[rev-vdW-DF2] RuCl2(CO)2 on the (0001) surface of ruthenium precovered with 4.9 iodine atoms per nm², slab area 1.02 × 10⁻¹⁴ cm² per cell: shortest bond from adsorbate Ru to surface Ru = 2.94 Å, shortest bond from adsorbate Cl to surface Ru = 2.40 Å, longest Ru-C bond length within the adsorbate = 1.89 Å, C-O bond length within the adsorbate = 1.16 Å, longest Ru-Cl bond length within the adsorbate = 2.40 Å